Computed values

* V2MoSi2 (P4/mbm, #127): rMS-RPBEl theoretical band gap 0.0 eV